First-principles data

DFT (r2SCAN) run on Sn2Mg3 [R-3c, no. 167] finished: occupation n_5s per Sn atom = 1.7, Sn 5s-band center vs. E_F (occupied states) = -7.56 eV, occupation n_5p per Sn atom = 4.0, Sn 5p-band center vs. E_F (occupied states) = -2.40 eV
r2SCAN shifted to the HSE06 gap run on RaCmF5 [C2/c, no. 15] finished: E_onset (direct absorption, α = 1/μm) = 7.10 eV, theoretical absorption onset relative to the band gap = 0.18 eV, E_onset (direct absorption, α = 10/μm) = 8.48 eV, direct optical absorption coefficient α at λ = 589 nm = 0.00 per μm, ideal solar cell efficiency for a 0.5 μm thick absorber with direct absorption only = 0.0 %
DFT (r2SCAN) run on Ti3FePd2Al3 [P-62m] finished: E_f = -0.54 eV per atom
DFT (r2SCAN) run on La2NCl [R-3m, no. 166] finished: absorption cross section per unit volume of a small sphere in water from 400 to 700 nm = 37 μm²/μm³, absorption cross section per unit volume of a small sphere in water from 700 to 1350 nm = 6.5 μm²/μm³